First-principles data

Formula  Case  Functional  Remark  In 3d BE shift vs. mean In BE of the defect-free film [eV]
amorphous InGaZnO4  In atom (with a share of the trapped electrons; neighbours O at 2.10, 2.31 and 2.43 Å; nearest metal Zn at 2.64 Å; 2.85 Å from the defect) at interstitial H (charge -1; as a hydroxyl; nearest metals Ga at 2.3 Å, Ga at 2.5 Å, Zn at 2.8 Å, In at 2.9 Å and In at 3.0 Å)  LAK ΔSCF on r2SCAN geometries  not checked against measurements; a learned potential made the glass; it may ionize in a larger cell; metals trap two of the electrons, and in HSE06 such forms are almost never as stable as charge +1; includes a lasting rearrangement of the glass; without the cell's charged background, about 0.2 eV higher per unit of positive charge  -0.48